Computed values

formula; space group; system; theory; work function [eV]
(111)-oriented CaInTe2 surface; #123; -; r2SCAN+rVV10; 4.11
(100)-oriented ZnZr8N4 surface; #87; -; r2SCAN; 3.50
(10-11)-oriented ScRe3Al8 surface; #191; -; r2SCAN; 3.74
(10-1)-oriented Ti2GeSeS4 surface; #11; -; r2SCAN; 5.29
(010)-oriented Pd5Pb3 surface; #15; -; r2SCAN; 4.22
(010)-oriented MoPt2-type WPt2 surface; -; -; PBEsol; 5.56
(31-1)-oriented Mo3NiPt2 surface; #11; spin polarisation off; r2SCAN; 4.75
(11-20)-oriented HfTa2Co2CuInSn2 surface; #156; spin polarisation off; r2SCAN; 4.38
(100)-oriented YbNiRhAs2 surface; #129; spin polarisation off; r2SCAN; 4.22
(10-11)-oriented Zr3Ta2N4 surface; #194; -; r2SCAN; 3.20
(010)-oriented Sc2Fe2RuAl surface; #63; -; r2SCAN; 3.70
(111)-oriented YZn surface; #63; -; r2SCAN; 3.48
(111)-oriented TiPdPt2 surface; #123; -; r2SCAN; 5.19
(0001)-oriented Ti8Ga2C4Sb3 surface; #160; -; r2SCAN; 4.88
CaOsO3; Pnma; (001) surface; r2SCAN; 4.76
(011)-oriented ThRu2B2 surface; #70; -; r2SCAN; 2.96
(010)-oriented YPb2Sn surface; #63; -; r2SCAN; 4.04
(021)-oriented Ca5Al2 surface; #72; -; r2SCAN; 3.01
(101)-oriented MgRhSn2 surface; #62; -; r2SCAN; 4.03
(221)-oriented Pd2CuAl surface; #225; -; r2SCAN; 4.50
Ni2ZnGe; Fm-3m; (331) surface, no spin; r2SCAN; 4.57
CsCuAu4; Cmmm; (221) surface; r2SCAN; 2.91
AcRhSi3; I4mm; (100) surface; PBEsol; 3.78
LaNiIn; P-62m; (10-10) surface, no spin; r2SCAN; 2.76
(112)-oriented Ta7SnO surface; #119; -; r2SCAN; 4.12
(110)-oriented La3MgO surface; #221; -; r2SCAN+rVV10; 2.80
Mg17Zn12; I-43m; (100) surface; r2SCAN; 3.96
(01-11)-oriented Zn2Al surface; #164; -; r2SCAN; 4.13
(11-22)-oriented BaPt4Cu surface; #187; -; r2SCAN; 4.12
Ta8CuAu3; Pmmm; (001) surface; r2SCAN; 4.00
LiMgCuAl; I-4m2; (100) surface; r2SCAN; 3.63
(210)-oriented TiTc2Al surface; #225; -; r2SCAN; 4.06